{"compound": "ScAu contact to gallium nitride (10-10)", "method": "r2SCAN meta-GGA", "interface energy [J/m²]": -0.89}
{"compound": "tantalum diboride contact to silicon(110)", "method": "r2SCAN meta-GGA", "interface energy [J/m²]": 0.95}
{"compound": "Ca5Si3 on Si(110), with segregated B", "method": "r2SCAN meta-GGA", "interface energy [J/m²]": 0.58}
{"compound": "RhSi on Si(111), with segregated Ir", "method": "r2SCAN meta-GGA", "interface energy [J/m²]": 0.44}
{"compound": "purple plague contact to zinc oxide (0001)", "method": "r2SCAN meta-GGA", "interface energy [J/m²]": -2.03}
{"compound": "YGa2 on c-BN(001)", "method": "r2SCAN meta-GGA", "interface energy [J/m²]": 4.06}
{"compound": "tin contact to AlGaN₂(10-10)", "method": "r2SCAN meta-GGA", "interface energy [J/m²]": 1.50}
{"compound": "NiSi on Si(001), with segregated Mg", "method": "r2SCAN meta-GGA", "interface energy [J/m²]": 1.24}
{"compound": "Ru₂Si contact to SiGe(001)", "method": "r2SCAN meta-GGA", "interface energy [J/m²]": 0.14}
{"compound": "Sc₅Si₃ contact to silicon(111), with segregated Zr", "method": "r2SCAN meta-GGA", "interface energy [J/m²]": 0.29}
{"compound": "ZrNi contact to Ga₂AsP(001)", "method": "r2SCAN meta-GGA", "interface energy [J/m²]": -0.46}
{"compound": "Ti₅Ge₃ contact to SiGe(110)", "method": "r2SCAN meta-GGA", "interface energy [J/m²]": 0.59}